Calculations on Y2CrFe3Co2C2 (Fmmm) with GGA-PBEsol yield a volume per atom of 11.8 Å3/atom.